Computed values

Q: What does DFT-HSE06 give for orthorhombic CsNa2Bi [Pmmn] (-0.5% strain applied along the [010] axis)?
A: The distance from Na to its farthest first-shell neighbor is 3.286 Å.

Task: estimate the DFT-r2SCAN result for monoclinic K2NaInI4 [P2/m] (+0.75% strain applied along the [010] axis).
Answer: distance from Na to its farthest first-shell neighbor 3.364 Å and mean lateral strain ε_lat -0.259 %